## monoclinic HfO2 (#14), H–S defect pair (H_i–S_O)
PBE0 results
remark: S_O–H_i(+7) is lower with its parts further apart; S_O–H_i(+7) may not be converged; S_O–H_i(+5) may not be converged; a level of S_O–H_i may be missing
transition level (7+/5+) above Ev: 1.19 eV

## Zr0.5Sc0.5Au3 (#59), statistically disordered mixed crystal
DFT-r2SCAN results
volume: 18 Å³/atom

## β-SiC, vacancy–B defect pair (V_C–B_C)
DFT-HSE06 results
remark: shallow levels aren't counted
maximum stable charge: 1 e
lowest stable charge state: -1 e

## Ba5Bi2O10 (#9), self-trapped electron polaron
DFT-r2SCAN results
polaron stabilization energy: 0.60 eV
level position below the CBM: 1.51 eV
energy cost of the lattice distortion: 0.91 eV

## (1 0 0)-oriented Pd5InAs surface (#123), outermost layer half a plane of Pd2In, subsurface Pd3As
DFT-r2SCAN results
azimuthally averaged tensile surface stress: 1.1 N/m

## RbIn3S5 (P2/m), (001) surface, ending in half a plane of Rb over S, from the bulk band edges
r²SCAN+rVV10 results
E_vac − E_CBM: 3.8 eV

## InGaZnO4 (#10), oxygen–gallium divacancy (V_O–V_Ga), ordered alloy
DFT-r2SCAN results
acceptor level (0/-) above Ev: 0.53 eV

## SnSiSe3 (#14), native Se interstitial
r²SCAN+rVV10 with HSE06 band edges results
number of unpaired electrons (q = +2): 0.00
number of unpaired electrons (q = +1): 1
number of unpaired electrons (q = 0): 0.00
number of unpaired electrons (q = -2): 0.00